First-principles data

With r²SCAN ΔSCF, we obtain for Pt on Hf's site in HfZrO4 in Pc (polar orthorhombic phase, Hf and Zr in alternate (001) planes, charge -4, atom: Pt with 3 O at 2.03 to 2.40 Å, 1 Hf at 2.61 Å and 2 Zr at 2.73 to 2.89 Å, part of the defect) (remark: such values missed their lab check, which had only other elements) a core-level Pt 4f binding-energy shift (relative to Pt on Hf's site at charge -2) of -2.02 eV, an initial-state part of the Pt 4f shift (relative to Pt on Hf's site at charge -2) of -1.75 eV and a final-state (screening) part of the Pt 4f shift (relative to Pt on Hf's site at charge -2) of -0.27 eV.